Calculated properties

Q: What does HSE06 give for a (110) slab of B1 BaS (20.2-Å-thick slab)?
A: The conduction band minimum below the vacuum level is 1.87 eV.
When BaS (cubic, Fm-3m) is measured, the electron affinity is 0.84 eV (800 K).

Task: estimate the vdW-DF-cx result for a (11-20) slab of Li2BiNbO6 (R-3) (10.3-Å-thick slab).
Answer: conduction band minimum below the vacuum level 6.18 eV